Task: estimate the transition-state theory on HSE06-D3(BJ)//r2SCAN+rVV10 result for the reaction C6H6O3P* + H* → PhPO3H2 at a full inhibitor layer of phenylphosphonic acid (bound by PhPO3H2 + OH* → PC6H5O3* + H* + H2O; 3.3 per nm²) on amorphous HfO<sub>2</sub> with 6.7 OH/nm² (A = 1.19 nm² per cell) (remark: r2SCAN+rVV10 missed its lab check on layers' densities and losses; no saddle was found; one patch of a glass that a learned potential made; the loss may only thin the layer; with estimated vibrations).
Answer: log10(r<sub>net</sub> / s⁻¹) per site at 150 °C, competing reactions neglected -34.4, log10(r<sub>net</sub> / s⁻¹) per site at 250 °C, competing reactions neglected -24.3, log10(r<sub>net</sub> / s⁻¹) per site at 350 °C, competing reactions neglected -17.5 and log10(r<sub>net</sub> / s⁻¹) per site at 450 °C, competing reactions neglected -12.6

Q: What does transition-state theory on optB88-vdW//r2SCAN+rVV10 give for the reaction MoO2Cl2 → MoO2Cl2* (between the inhibitors) at a full inhibitor layer of butanoic acid (bound by nPrCOOH → C4H7O2* + ½ H2; 5.6 per nm²), less one molecule per cell, on clean TiN(100) surface (A = 1.78 nm², P = 10 Pa) (remark: not checked against measurements; from a constrained structure, not a true saddle; the adsorbed precursor is ionized, so this holds only at about one per cell; the product can fall back, so it assumes a further step that takes 1 s; the top may be a constrained point on the way into the layer; with estimated vibrations)?
A: The log10(r<sub>net</sub> / s⁻¹) per site at 250 °C, competing reactions neglected is 3.2, the log10(r<sub>net</sub> / s⁻¹) per site at 400 °C, competing reactions neglected is -0.8 and the log10(r<sub>net</sub> / s⁻¹) per site at 550 °C, competing reactions neglected is -3.4.

Q: What does transition-state theory on r2SCAN+rVV10 give for the reaction HfCl4 → HfCl3* + Cl* at a full inhibitor layer of acetone (bound by acetone → C3H5O* + ½ H2; 4.4 per nm²), less one molecule per cell, on clean Ru(0001) surface (A = 1.57 nm², P = 10 Pa) (remark: not checked against measurements; from a constrained structure, not a true saddle; the inhibitors move aside, over an unknown barrier; the product can fall back, so it assumes a further step that takes 1 s; with estimated vibrations)?
A: The log10(r<sub>net</sub> / s⁻¹) per site at 150 °C, competing reactions neglected is 4.2, the log10(r<sub>net</sub> / s⁻¹) per site at 250 °C, competing reactions neglected is 4.0 and the log10(r<sub>net</sub> / s⁻¹) per site at 350 °C, competing reactions neglected is 1.7.

Task: estimate the transition-state theory on optB88-vdW//r2SCAN+rVV10 result for the reaction C4H10N* + H2O → BuNH2 + OH* at a full inhibitor layer of butylamine (bound by BuNH2 → C4H10N* + ½ H2; 6.1 per nm²) on clean W(110) surface (A = 1.48 nm², P = 10 Pa) (remark: r2SCAN+rVV10 missed its lab check on layers' densities and losses; the loss may only thin the layer).
Answer: log10(r<sub>net</sub> / s⁻¹) per site at 150 °C, competing reactions neglected -5.4, log10(r<sub>net</sub> / s⁻¹) per site at 250 °C, competing reactions neglected -4.1, log10(r<sub>net</sub> / s⁻¹) per site at 350 °C, competing reactions neglected -3.2 and log10(r<sub>net</sub> / s⁻¹) per site at 450 °C, competing reactions neglected -2.5

Q: What does transition-state theory on optB88-vdW//r2SCAN+rVV10 give for the reaction Ru(cymene)(chd) → Ru(cymene)* + chd* (Ru(cymene)(chd) = (1,3-cyclohexadiene)(p-cymene)ruthenium) on bare Co(0001) (1.47 nm² cell, gas at 10 Pa) (remark: r2SCAN+rVV10 missed its lab check on sticking probabilities; a lower, reacted state exists)?
A: The log10(r<sub>net</sub> / s⁻¹) per site at 150 °C, competing reactions neglected is 3.2, the log10(r<sub>net</sub> / s⁻¹) per site at 250 °C, competing reactions neglected is 2.6, the log10(r<sub>net</sub> / s⁻¹) per site at 350 °C, competing reactions neglected is 2.0 and the log10(r<sub>net</sub> / s⁻¹) per site at 450 °C, competing reactions neglected is 1.7.

Task: estimate the transition-state theory on ωB97M-V//r2SCAN+rVV10 result for the reaction O-H* + Ru(tmm)(CO)3 → O-Ru(CO)3(tmm·H)* (Ru(tmm)(CO)3 = tricarbonyl(trimethylenemethane)ruthenium) at a full inhibitor layer of (dimethylamino)trimethylsilane (bound by SiMe3(NMe2) + H* → SiC3H9* + C2H7N; 2.5 per nm²), less one molecule per cell, on low-cristobalite SiO<sub>2</sub>(101) carrying 4.9 single (non-geminal) silanols per nm² (A = 1.63 nm², P = 10 Pa) (remark: not checked against measurements; the product can fall back, so it assumes a further step that takes 1 s; with estimated vibrations).
Answer: log10(r<sub>net</sub> / s⁻¹) per site at 150 °C, competing reactions neglected -9.3, log10(r<sub>net</sub> / s⁻¹) per site at 250 °C, competing reactions neglected -7.9 and log10(r<sub>net</sub> / s⁻¹) per site at 350 °C, competing reactions neglected -8.4

Q: What does transition-state theory on optB88-vdW//r2SCAN+rVV10 give for the reaction [C4H9S]* + Ru(PhEt)(Et-chd) → [C4H9S]Ru(PhEt)* + Et-chd (Ru(PhEt)(Et-chd) = (1-ethyl-1,4-cyclohexadiene)(ethylbenzene)ruthenium) at a full inhibitor layer of butanethiol (bound by BuSH → C4H9S* + ½ H2; 6.1 per nm²) on bare Cu(111) (1.48 nm² cell, gas at 10 Pa) (remark: not checked against measurements; from a constrained structure, not a true saddle; its electronic state is in doubt; the final products' energy is unknown; with estimated vibrations)?
A: The log10(r<sub>net</sub> / s⁻¹) per site at 150 °C, competing reactions neglected is -82.8, the log10(r<sub>net</sub> / s⁻¹) per site at 250 °C, competing reactions neglected is -66.9 and the log10(r<sub>net</sub> / s⁻¹) per site at 350 °C, competing reactions neglected is -56.0.

Q: What does transition-state theory on r2SCAN+rVV10 give for the reaction C5H14NSi* → CH2* + C4H12NSi* at a full inhibitor layer of (dimethylamino)trimethylsilane (bound by SiMe3(NMe2) → SiC5H14N* + ½ H2; 2.0 per nm²) on clean Mo(110) surface (A = 1.54 nm² per cell) (remark: this method missed its lab check on layers' densities and losses; faster ways of decomposing weren't searched; the product can fall back, so it assumes a further step that takes 1 s; the products may lie far above their lowest places; with estimated vibrations)?
A: The log10(r<sub>net</sub> / s⁻¹) per site at 150 °C, competing reactions neglected is 3.9, the log10(r<sub>net</sub> / s⁻¹) per site at 250 °C, competing reactions neglected is 3.0, the log10(r<sub>net</sub> / s⁻¹) per site at 350 °C, competing reactions neglected is 2.4 and the log10(r<sub>net</sub> / s⁻¹) per site at 450 °C, competing reactions neglected is 1.9.

Q: What does transition-state theory on optB88-vdW//r2SCAN+rVV10 give for the reaction [C4H9S]* + Ru(EtCp)2 → EtCp* + [C4H9S]Ru(EtCp) (Ru(EtCp)2 = bis(ethylcyclopentadienyl)ruthenium) at a full inhibitor layer of butanethiol (bound by BuSH → C4H9S* + ½ H2; 7.0 per nm²) on clean Rh(111) surface (A = 0.99 nm², P = 10 Pa) (remark: not checked against measurements; a structure isn't fully relaxed; a surface atom is drawn up, over an unknown barrier; an inhibitor lifts off the surface, over an unknown barrier; from a constrained structure, not a true saddle; its electronic state is in doubt; r2SCAN+rVV10's magnetism here may be an artefact; the final products' energy is unknown; with estimated vibrations)?
A: The log10(r<sub>net</sub> / s⁻¹) per site at 150 °C, competing reactions neglected is -47.4, the log10(r<sub>net</sub> / s⁻¹) per site at 250 °C, competing reactions neglected is -38.6 and the log10(r<sub>net</sub> / s⁻¹) per site at 350 °C, competing reactions neglected is -32.6.

Task: estimate the transition-state theory on optB88-vdW//r2SCAN+rVV10 result for the reaction [C7H5O2]* + MoCl5 → Cl* + [C7H5O2]MoCl4* at a full inhibitor layer of benzoic acid (bound by PhCOOH + OH* → C7H5O2* + H2O; 4.5 per nm²), less one molecule per cell, on amorphous Al<sub>2</sub>O<sub>3</sub> with 7.2 OH/nm² (A = 1.11 nm², P = 10 Pa) (remark: not checked against measurements; a chelated product may be lower; a product has no bond to the surface, and might desorb; from a constrained structure, not a true saddle; one patch of a glass that a learned potential made; other bonds change too; the product can fall back, so it assumes a further step that takes 1 s; the slab has a lower form; with estimated vibrations).
Answer: log10(r<sub>net</sub> / s⁻¹) per site at 250 °C, competing reactions neglected -15.3, log10(r<sub>net</sub> / s⁻¹) per site at 400 °C, competing reactions neglected -15.0 and log10(r<sub>net</sub> / s⁻¹) per site at 550 °C, competing reactions neglected -14.8

Q: What does transition-state theory on rev-vdW-DF2//r2SCAN+rVV10 give for the reaction N-[C6H12BO2]* + Hf(NMe2)4 → N-Hf(NMe2)3* + [C6H12BO2]NMe2 (Hf(NMe2)4 = tetrakis(dimethylamido)hafnium) at a full inhibitor layer of pinacolborane (bound by HBpin + H* → BC6H12O2* + H2; 1.7 per nm²), less one molecule per cell, on amorphous Si3N4 with 4.3 NH2 and 4.3 NH per nm² (1.16 nm² cell, gas at 10 Pa) (remark: not checked against measurements; crowded by its periodic images; its edge-sharing tetrahedra may be unusually reactive; one patch of a glass that a learned potential made; the slab has a lower form; with estimated vibrations)?
A: The log10(r<sub>net</sub> / s⁻¹) per site at 150 °C, competing reactions neglected is -25.0, the log10(r<sub>net</sub> / s⁻¹) per site at 250 °C, competing reactions neglected is -21.7 and the log10(r<sub>net</sub> / s⁻¹) per site at 350 °C, competing reactions neglected is -19.4.

Q: What does transition-state theory on optB88-vdW//r2SCAN+rVV10 give for the reaction O-H* + MoO2Cl2 → O-MoO2Cl* + HCl at a full inhibitor layer of trimethoxy(propyl)silane (bound by Si(nPr)(OMe)3 + H* → SiC5H13O2* + CH4O; 2.0 per nm²), less one molecule per cell, on amorphous WO<sub>3</sub> slab with a surface OH density of 4.1 per nm², modeling the native oxide on tungsten (A = 1.46 nm², P = 10 Pa) (remark: not checked against measurements; from a constrained structure, not a true saddle; one patch of a glass that a learned potential made; the separated products may be too high; with estimated vibrations)?
A: The log10(r<sub>net</sub> / s⁻¹) per site at 250 °C, competing reactions neglected is 3.7, the log10(r<sub>net</sub> / s⁻¹) per site at 400 °C, competing reactions neglected is 2.8 and the log10(r<sub>net</sub> / s⁻¹) per site at 550 °C, competing reactions neglected is 2.2.